Simulation summary

Crystal	Symmetry	System	Method	Remark	Result	measured
SnHf₂S₃Se₃	-	Te_Se center (site 3 of 3) in a sheet, 1/9 substitution	SCAN	-	VBM depth below vacuum 6.0 eV	-
MgCdSSe	P3m1	(11-20) surface, 12.5 Å film	RPBE+D3	-	VBM depth below vacuum 5.9 eV	-
rhombohedral ordered Ge₀.₂₅Sn₀.₇₅O₂	R3m	-	GGA-PBEsol	-	volume per atom 27 Å^3/atom	-
trigonal Pr₂O₃	P-3m1	(0001) face, 5.9 Å thin film	r²SCAN	-	VBM depth below vacuum 3.8 eV	-
L12 Al₃Ta	-	Au_Al center, 1/24 substitution	GGA-PBE	-	DOS near E_F (about ±0.4 eV) 0.558 states/eV per atom	-
orthorhombic Ga₂In₂P₃As	Amm2	-	r²SCAN	-	K_0 75 GPa	-
orthorhombic TiHfN	Cmmm	-	GGA-PBEsol	-	DOS near E_F (about ±0.2 eV) 0.449 states/eV per atom; shear modulus (VRH average) 121.0 GPa; aggregate Young's modulus Y (VRH) 304.9 GPa	-
monoclinic MoBaAsPO₈	Cm	-	MS2	doubtful: it includes the strain energy of another functional's geometry	mixing energy relative to BaMoP₂O₈ and BaMoAs₂O₈ in the C2/m structure 11.29 meV/atom	-
hexagonal close-packed Ni	-	(0001) face, 16.1 Å thin film	GGA-PBEsol	-	surface energy γ 2.2 J m⁻²	Ni (Fm-3m): mean surface energy = 1.81 J/m² (solid at melting point)
orthorhombic Ta₃CN₂	Amm2	(010) face, 13.7 Å thin film	GGA-PBEsol	-	⟨d_NN⟩ 2.059 Å; slab thickness between the outermost nuclei 12.77 Å; minimum interatomic distance 1.978 Å	-
rhombohedral ordered AlP₀.₅As₀.₅	R3m	(11-20) face, 7.9 Å thin film	HSE03	-	theoretical direct gap E_g,dir 2.056 eV	-
tetragonal Al₂CuAg	P4mm	(110) face, 7.9 Å thin film	EAM (force field)	-	surface energy γ 1.1 J m⁻²	-
orthorhombic AlIn₃Sb₂Bi₂	Fmm2	2D form, 1 monolayer	vdW-DF2	doubtful: it includes the strain energy of another functional's geometry	ΔH_f 0.3 eV per atom	-
InGa3B2P6	P3m1	neutral P vacancy (site 1 of 6), 36-atom cell	GGA-PBEsol	-	largest atomic spin magnetic moment 0.128 μ_B	-
monoclinic TaTe₂	C2/m	2D form, 2 layers thick	rev-vdW-DF2	-	electron work function 5.0 eV	-
cuprite (Cu₂O)	-	(111) face, 9.8 Å thin film	r²SCAN	doubtful: it includes the strain energy of another functional's geometry	surface energy γ 0.9 J m⁻²	-